First-principles data

According to r2SCAN+U+rVV10, manganese tungsten oxide (C2/c, monoclinic) has a distance to the next valence band of its spin of 0.12 eV.
According to r²SCAN, FeMnCrAs (F-43m, cubic) has a permittivity at 633 nm (ε1) of 16 and a permittivity at 633 nm (ε2) of 31.
According to r²SCAN, MoNi2Pt5 (Pbam) has a net moment of 0.00 μB/atom.
According to r²SCAN, Ag<sub>4</sub>TeO<sub>5</sub> (I4/m, tetragonal) has a shear modulus of 33.4 GPa, a Young's modulus of 89.5 GPa, a Poisson ratio of 0.34, a density of 7.72 g/cm³, a hydrostatic bulk modulus of 86.7 GPa and a universal anisotropy index of 0.56.
According to r²SCAN, NiCuGaAl (F-43m) has an energy of formation of -0.32 eV/atom.
At the r²SCAN level, Ca2Pd3Al4Si (P-4m2) shows a field gradient Vzz (Ca) of 1.70 ×10²¹ V/m², a field gradient's asymmetry (Ca) of 0.39, a quadrupole coupling size (Ca) of 1.67 MHz, a highest NQR line (Ca) of 0.353 MHz, a field gradient Vzz (Si) of -3.21 ×10²¹ V/m² and a field gradient's asymmetry (Si) of 0.00.
According to r2SCAN+U, CeTlNa<sub>2</sub>Br<sub>6</sub> (R3, rhombohedral) has a net moment of 0.10 μB/atom.
At the r²SCAN level, Ni<sub>3</sub>MnMg<sub>2</sub> (P6<sub>3</sub>/mmc, hexagonal) shows a shear modulus of 62.1 GPa, a Young's modulus of 158 GPa, a Poisson ratio of 0.28, a density of 5.73 g/cm³, a hydrostatic bulk modulus of 118 GPa and a universal anisotropy index of 0.24.